Calculated properties

Ag2Au6InSb (C2, monoclinic) / HISS / calculated bandgap energy: 0.00 eV
Cs2SiF6 (Fm-3m), on the lattice of Cs2GeF6 / GW (G0W0@r²SCAN) / calculated bandgap energy: 11.03 eV
MnGe4S5 (I4), on the lattice of MnGe4Se5 / HSE06 hybrid DFT / calculated bandgap energy: 1.46 eV
10H-zinc monosulfide / r²SCAN+D3(BJ)-ATM / calculated bandgap energy: 2.63 eV; vs experiment: ZnS (β, zincblende, F-43m): band gap 3.84 eV